Calculated properties

[r2SCAN] wolframite-type scandium orthotantalate: net spin moment = 0.0 μ_B/atom